Cr3C2 (Cmcm), +2% biaxial strain in the (001) plane by HSE06 → computed E_gap 0.00 eV; vs experiment: unstrained Cr3C2 (Pnma): band gap = 0 eV (metallic, no gap)
Y2RePt3Si4 (P-4m2), +4.5% biaxial strain in the (001) plane by r2SCAN → average DOS within approximately ±0.2 eV of the Fermi level 0.369 states/eV per atom, E_strained − E_unstrained 52.94 meV atom⁻¹, average in-plane stress (σxx + σyy)/2 (tensile > 0) 10.65 GPa
LaCuGe (P-6m2), -0.75% biaxial strain in the (0001) plane by MACE-MPA-0 (machine-learned potential) (remark: without LO-TO splitting) → maximum zone-center phonon frequency (no LO-TO splitting) 186 1/cm
C10H4Cl4N2O2 (C2/c), at 4.5 GPa by r2SCAN+D3(BJ) → lattice parameter a 16.99 Å, b 3.756 Å, c 16.84 Å, density ρ 2.232 g/cm3, mean nearest-neighbour distance 1.343 Å, shortest C nearest-neighbour distance 1.079 Å
WHfTe4 (Cm) by r2SCAN+rVV10 → average of the 8 shortest interatomic distances from the Hf site 2.933 Å
beta-TaRu, at 3 GPa by LDA (VWN) → average DOS within approximately ±0.2 eV of the Fermi level 1.552 states/eV per atom, Fermi velocity averaged over the Fermi surface 3.461 10⁵ m/s
Nb2PtCo3 (R-3m) by r2SCAN (remark: doubtful: the average over energy may be far from the value at the Fermi level itself, and can even change the other way) → average DOS within approximately ±0.2 eV of the Fermi level 1.374 states/eV per atom
Lu2TaNbO8 (P2) by PBEsol+DMFT → largest screened d-shell local moment in the paramagnetic phase 0.066 Bohr magnetons, largest instantaneous d-shell magnetic moment 1.365 Bohr magnetons
Ta3W2 (I4/mmm) by PET-MAD-S 1.6 (machine-learned potential) → elastic constant C44 65.26 GPa, ν (Hill average) 0.352, longitudinal wave speed cL in a polycrystal 3.736 km/s, transverse elastic wave velocity in the polycrystal 1.786 km/s, θD from elastic constants 232.2 K; vs experiment: Ta0.60W0.40 (alloy, A2 (bcc), Im-3m): Debye temperature = 291 K (calorimetric, low-temperature limit)
CrIr2 (Cmcm) by SevenNet-0 (machine-learned potential) (remark: without LO-TO splitting) → maximum zone-center phonon frequency (no LO-TO splitting) 225 1/cm
Sc2IrRuCo4C2 (I4/mmm) by r2SCAN → average DOS within approximately ±0.2 eV of the Fermi level 0.448 states/eV per atom, spin polarization ratio near the Fermi energy 3.90 %, largest single-site spin moment (m_max) 1.289 Bohr magnetons
KRbMnF5 (Pmmm) by vdW-DF2 → largest single-site spin moment (m_max) 3.590 Bohr magnetons
PdF3 (R-3c) by PBEsol → average DOS within approximately ±0.2 eV of the Fermi level 0.720 states/eV per atom
TaPtSi (F-43m) by PET-OMat-S (machine-learned potential) → ΔHf -0.35 eV atom⁻¹
Cu4Ni2SiGeO10 (Cm) by PBEsol (remark: doubtful: two programs disagree under PBEsol) → average DOS within approximately ±0.4 eV of the Fermi level 0.317 states/eV per atom
B20 PdAl by HSE06 → average DOS within approximately ±0.2 eV of the Fermi level 0.215 states/eV per atom
ZrSeS4 (P2/m) by RS-DDH → computed E_gap 1.25 eV
CsVI6 (F-43m) by LDA → average DOS within approximately ±0.2 eV of the Fermi level 0.997 states/eV per atom, spin polarization ratio near the Fermi energy 55.42 %, largest single-site spin moment (m_max) 1.056 Bohr magnetons
Cs4RbAuO2Te (P4/mmm) by PBEsol → ΔHf -1.06 eV atom⁻¹
Rb2NaZnF6 (I4/mmm), on the lattice of K2NaZnF6 by PET-MAD-S 1.6 (machine-learned potential) → B0 62 GPa
In5AlGa2PAs7 (Pm), -1.5% biaxial strain in the (100) plane by PBEsol → E_strained − E_unstrained 4.429 meV atom⁻¹, average in-plane stress (σxx + σyy)/2 (tensile > 0) -1.834 GPa
MgLa2MnO6 (R-3) by rVV10 → ΔHf -3.10 eV atom⁻¹
BaGa2In2O7 (R32) by HSE06 → ΔHf -1.76 eV atom⁻¹
Hg3ZnS4 (Amm2), Ima2 order by PBEsol → computed E_gap 0.00 eV